SevenNet-0 (machine-learned potential) predicts that LaTiFe4Si4 (C2/m) has an E_form of -0.6 eV atom⁻¹.
PBEsol gives ordered Al₀.₇₅Ga₀.₂₅P (P-43m) (uniaxial strain ∥ [001]: +1.5%) a mass density of 2.781 g/cm3, a mean nearest-neighbour distance of 2.370 Å, a shortest Al–X distance (X in the first shell) of 2.369 Å, a largest Al–ligand distance in the first coordination shell of 2.371 Å and a ⟨ε_⊥⟩ of -0.490 %.